Calculations on a complex of a Hf-on-In substitution and the In vacancy in bixbyite indium oxide (charge -1, spin 1/2, on the In site with 6 O at a mean 2.18 Å and the In site with 6 O at a mean 2.19 Å, about C1 symmetry, nucleus: In with 6 O at 2.14 to 2.20 Å, 4.5 Å from the atom with the most spin) with DD-PBE0 on HSE06 geometries (remark: this charge is never the stable one) yield a NQCC of ¹¹⁵In of 149 MHz and a local spin population from Voronoi analysis of 0.000 electrons.